{"formula": "uncovered W(110) substrate", "case": "one impact of a neutral 50 eV Ar atom, incident at 30° from the normal, on a line that passes 0.55 Å from W at the top and 0.63 Å from W 2.1 Å below the top, slab at 0 K", "xc": "r2SCAN molecular dynamics", "remark": "one trajectory, not a mean", "maximum depth d_max of Ar below the topmost host atom (negative above it) [Å]": -1.20, "distance of closest approach between the projectile and any W atom [Å]": 1.38, "peak recoil kinetic energy of any single W atom in the slab [eV]": 18.61}
{"formula": "GaN(0001) covered with ¾ Cl per top-layer Ga", "case": "one impact of a neutral 50 eV Ar atom, incident along the normal, on a line that passes 1.42 Å from Cl 1.8 Å above the top and 0.16 Å from Ga 0.1 Å below the top, slab at 0 K", "xc": "PBEsol molecular dynamics", "remark": "not checked against measurements; one trajectory, not a mean", "maximum depth d_max of Ar below the topmost host atom (negative above it) [Å]": -0.82, "peak slab-atom recoil energy [eV]": 14.66}
{"formula": "p(2×2)-reconstructed Si(100) (initially bare, buckled dimers) after an uptake of 10.2 Cl atoms nm⁻²", "case": "one impact of a neutral 35 eV Ar atom, incident along the normal, aimed at a point 0.1 Å from the middle of the widest gap between the top atoms, on a line that passes 0.29 Å from Cl 1.1 Å below the top and 0.60 Å from Si 3.0 Å below the top, slab at 0 K", "xc": "r2SCAN molecular dynamics", "remark": "one trajectory, not a mean", "maximum depth d_max of Ar below the topmost host atom (negative above it) [Å]": 0.18, "distance of closest approach between the projectile and any Cl atom [Å]": 1.48, "distance of closest approach between the projectile and any Si atom [Å]": 3.07, "peak recoil kinetic energy of any single Si atom in the slab [eV]": 7.85, "peak recoil kinetic energy of any single Cl atom in the slab [eV]": 21.45}
{"formula": "a-SiO2 bearing 4.1 Si–CH3 groups per nm²", "case": "one impact of a neutral 35 eV Ar atom, incident along the normal, aimed at a point 0.1 Å from the middle of the widest gap between the top atoms, on a line that passes 1.83 Å from O 1.7 Å below the top and 1.53 Å from O 2.5 Å below the top, slab at 0 K", "xc": "r2SCAN molecular dynamics", "remark": "one trajectory, not a mean; a learned potential made the glass", "maximum depth d_max of Ar below the topmost host atom (negative above it) [Å]": 3.37, "distance of closest approach between the projectile and any C atom [Å]": 2.98, "distance of closest approach between the projectile and any H atom [Å]": 2.12, "distance of closest approach between the projectile and any O atom [Å]": 1.64, "distance of closest approach between the projectile and any Si atom [Å]": 1.67}